First-principles data

| compound | symmetry | system | theory | remark | result | expt. |
|---|---|---|---|---|---|---|
| tetragonal Zn$_{2}$GeSiN$_{4}$ | I-4 | Si-site vacancy | r2SCAN with HSE06 band edges | further charges may be stable | number of unpaired electrons (q = -3) 1; number of unpaired electrons (q = -4) 0.00 | - |
| Sr5Al2As6 | Pbam | (010) surface, ending in half a plane of Sr over Sr and As | r2SCAN+rVV10 | - | tensile surface stress τ averaged over in-plane directions -0.2 N/m | - |
| Cu2NiMn3O8 | R-3m | - | DFT-r2SCAN | - | magnetic moment 0.50 μ_B/atom | CuNi0.5Mn1.5O4 (alloy, spinel): saturation moment per atom 0.45 μB (4.2 K) |
| monoclinic La$_{2}$ZnPdO$_{6}$ | P2$_{1}$/c | Mg atom occupying a La lattice site, Δμ from equilibrium with the host's decomposition products | r2SCAN with HSE06 band edges | - | formation energy ΔE$_{f}$ with the Fermi level at the center of the bandgap 2.45 eV | - |
| tetragonal ordered AlSb$_{0.5}$As$_{0.5}$ | I-42d | As antisite on the Al site | r2SCAN+rVV10 with HSE06 band edges | - | (2+/+) CTL above the VBM 0.29 eV; (2+/+) CTL below the CBM 1.54 eV; (+/0) CTL above the VBM 0.74 eV; (+/0) CTL below the CBM 1.09 eV | - |
| Ruddlesden-Popper Ba2SnO4 | I4/mmm | F on O's site, site 4e at 0 0 0.16, in the growth that favours it most | r2SCAN with HSE06 band edges | - | defect formation energy at the valence band maximum (q = +1) -2.28 eV; defect formation energy at the valence band maximum (q = -1) 5.64 eV | - |
| TiSnO4 | Cm | Sn on Ti's site, site 2a at 0 0 0, in the growth that favours it most | r2SCAN with HSE06 band edges | Its formation energy is below zero at every Fermi level, so either the crystal takes up this defect in bulk, or a competing phase that would limit it isn't listed | defect formation energy at the valence band maximum (q = 0) -0.11 eV | - |
| zinc-blende ZnSe | F-43m | Ni on Zn's site, in the growth that favours it most | r2SCAN with HSE06 band edges | further charges may be stable | formation energy ΔE$_{f}$ with the Fermi level at the center of the bandgap 0.45 eV | - |
| rhombohedral Ca$_{3}$SiO$_{5}$ | - | Cl atom occupying an O lattice site, 3a (0, 0, 0.83), allowed μ$_{i}$ giving the lowest defect ΔH$_{f}$ | r2SCAN with HSE06 band edges | further charges may be stable; The perfect crystal gains by a distortion that a defect or a carrier set off in another calculation, so it is probably unstable at 0 K, and these numbers are for the undistorted form | formation energy ΔE$_{f}$ with the Fermi level at the center of the bandgap 0.45 eV | - |
| Hf3O3N2 | Cm | Mn on Hf's site, site 2a at 0.73 0 0.88 | r2SCAN with HSE06 band edges | - | number of unpaired electrons (q = +3) 0.00; number of unpaired electrons (q = +2) 1; number of unpaired electrons (q = +1) 2; number of unpaired electrons (q = 0) 3; number of unpaired electrons (q = -1) 4; number of unpaired electrons (q = -2) 5 | - |
| orthorhombic CaAlO(BO$_{3}$) | Ccc2 | B antisite on the Al site | r2SCAN with HSE06 band edges | - | (+/0) CTL above the VBM 1.40 eV; (+/0) CTL below the CBM 5.18 eV | - |
| monoclinic KSb | P2$_{1}$/c | Ge atom occupying a Sb lattice site, 4e site (0.32, 0.6, 0.29) | r2SCAN+rVV10 with HSE06 band edges | - | (+/0) CTL above the VBM 0.12 eV; (+/0) CTL below the CBM 1.10 eV; (0/-) CTL above the VBM 0.80 eV; (0/-) CTL below the CBM 0.43 eV | - |
| Ag3HfF7 | Cm | (010) surface, ending in AgF over F, from the bulk band edges | DFT-r2SCAN | - | electron affinity (EA) 4.58 eV | - |
| hexagonal TiCrAs | P-62m | (10-10) facet, Ti termination above As | DFT-r2SCAN | - | tensile surface stress τ averaged over in-plane directions 1.4 N/m | - |
| rhombohedral CdGa$_{4}$As$_{4}$S | R3m | As-site vacancy, Wyckoff position 3a (0, 0, 0.05) | r2SCAN with HSE06 band edges | further charges may be stable | (3+/+) CTL above the VBM 0.04 eV; (3+/+) CTL below the CBM 1.20 eV; (+/0) CTL above the VBM 0.71 eV; (+/0) CTL below the CBM 0.52 eV; (0/-) CTL above the VBM 0.77 eV; (0/-) CTL below the CBM 0.47 eV | - |
| tetragonal CeRh$_{2}$Ge$_{2}$ | I4/mmm | (101) facet, Ge termination above Rh | DFT-r2SCAN | - | sphere-integrated magnetisation of the outermost cerium atoms 1.05 μB | - |
| orthorhombic Co$_{3}$Ga$_{2}$Ge$_{2}$ | Immm | (011) facet, Ga termination above Co | DFT-r2SCAN | - | sphere-integrated magnetisation of the outermost cobalt atoms 0.49 μB | - |
| cubic CaNi$_{3}$O$_{4}$ | Pm-3n | (110) facet, half a plane of CaO$_{2}$ termination above Ni | r2SCAN+U | - | tensile surface stress τ averaged over in-plane directions 2.9 N/m | - |
| tetragonal MgHgZn$_{2}$Se$_{4}$ | I-42m | Li atom occupying a Hg lattice site | r2SCAN+rVV10 with HSE06 band edges | further charges may be stable | (0/-) CTL above the VBM 0.23 eV; (0/-) CTL below the CBM 1.75 eV | - |
| α-GaN | - | Cd–Ca complex (Cd$_{Ga}$–Ca$_{Ga}$) | DFT-HSE06 | shallow levels aren't counted | maximum stable defect charge q 1 e; lowest stable charge state -2 e | - |
| tetragonal ordered Hf$_{0.75}$Ti$_{0.25}$O$_{2}$ | I-42m | (101) facet, O termination above Hf | DFT-r2SCAN | - | mean surface excess energy per unit area 1.50 J m⁻²; offset of occupied surface levels above the VB edge 0.15 eV; unoccupied surface-state position below the conduction band edge 0.27 eV; directionally averaged mean tensile surface stress f 1.3 N/m | - |
| Sn0.75Rh0.25S | Pnma | random alloy | r2SCAN+rVV10 | The cell didn't keep the structure that is given, since its atoms moved up to 2.5 Å from their sites, so its values are those of a distorted form | ΔH$_{mix}$ 59.5 meV per atom; enthalpic interaction parameter 0.635 eV per shared site; calculated density 5.58 g cm⁻³; (V − V$_{Vegard}$)/V$_{Vegard}$ -1.6 % | - |
| monoclinic SrAl$_{2}$GeO$_{6}$ | C2/c | Li atom occupying a Sr lattice site | r2SCAN with HSE06 band edges | further charges may be stable | number of unpaired electrons (q = 0) 1; number of unpaired electrons (q = -1) 0.00 | - |
| orthorhombic ScFeB$_{4}$ | Pbam | (010) facet, B termination above B and Sc | DFT-r2SCAN | - | tensile surface stress τ averaged over in-plane directions 0.5 N/m | - |
| tetragonal SrCrO$_{4}$ | I4$_{1}$/a | P atom occupying a Cr lattice site | DFT-HSE06 | further charges may be stable | (0/-) CTL above the VBM 1.36 eV; (0/-) CTL below the CBM 2.49 eV | - |
| rhombohedral ordered Sr$_{0.5}$Ca$_{0.5}$O | R-3m | (10-14) facet, SrCaO$_{2}$ termination above SrCaO$_{2}$, from the bulk band edges | DFT-HSE06 | - | ionization potential 4.70 eV | - |
| monoclinic Bi$_{2}$O$_{2}$Se | C2/c | Se antisite on the Bi site, under the most favorable growth conditions for the defect | r2SCAN+rVV10 with HSE06 band edges | - | defect formation energy at the valence band maximum (q = +1) 0.46 eV; defect formation energy at the valence band maximum (q = -1) 2.51 eV | - |
| trigonal Sr$_{2}$MgH$_{6}$ | P-3m1 | Cu atom occupying a Mg lattice site, Δμ from equilibrium with the host's decomposition products | r2SCAN with HSE06 band edges | further charges may be stable | defect formation energy at the valence band maximum (q = +3) -1.32 eV; defect formation energy at the valence band maximum (q = +2) -0.58 eV; defect formation energy at the valence band maximum (q = +1) 0.24 eV; defect formation energy at the valence band maximum (q = 0) 2.30 eV; defect formation energy at the valence band maximum (q = -1) 4.23 eV | - |
| LiErO2 | I41/amd | (103) surface, ending in Er over O | DFT-r2SCAN | - | shift of the outer Er atoms toward the vacuum, relative to the slab midplane -0.22 Å | - |
| rhombohedral NaInS$_{2}$ | R-3m | (01-12) facet, S termination above NaIn | DFT-r2SCAN | - | offset of occupied surface levels above the VB edge 0.43 eV; tensile surface stress τ averaged over in-plane directions 0.5 N/m | - |
| monoclinic K$_{3}$HSe$_{2}$O$_{8}$ | C2/c | (20-1) facet, half a plane of H termination above O, from the bulk band edges | DFT-r2SCAN | - | ionization potential 7.48 eV | - |
| monoclinic Li$_{5}$NbO$_{5}$ | C2/m | (001) facet, half a plane of Li termination above Li and O, from the bulk band edges | DFT-HSE06 | - | electron affinity (EA) 0.54 eV | - |